{"formula": "Nb3MoS7Se", "sg": "R3m, rhombohedral", "case": "neutral missing S atom (V_S) (site 7 of 7), 36-atom host supercell, chemical potentials taken from the elemental phases", "xc": "r2SCAN+SOC", "remark": "doubtful: it includes the strain energy of another functional's geometry", "energy of formation [eV]": 2.3}
{"formula": "chalcopyrite AgGaS2", "sg": "I-42d, tetragonal", "case": "substitutional Te on the Ag site (Te_Ag), 25% Te substitution", "lab value": "undoped AgGaS2 (I-42d): band gap = 2.6 eV", "xc": "WC", "calculated largest gap near EF [eV]": 0.220, "calculated HOMO-LUMO gap [eV]": 0.000}